First-principles data

zircon-type ZrSiO₄, C substituting for O by HSE06 (remark: this charge state isn't settled) -> distance from the C atom to its nearest neighbour, O (charge +6) 1.22 Å, displacement of the C atom from the lattice site (charge +6) 1.97 Å, distance from the C atom to its nearest neighbour, O (charge +4) 1.13 Å, displacement of the C atom from the lattice site (charge +4) 1.01 Å, distance from the C atom to its nearest neighbour, O (charge +1) 1.48 Å, displacement of the C atom from the lattice site (charge +1) 0.85 Å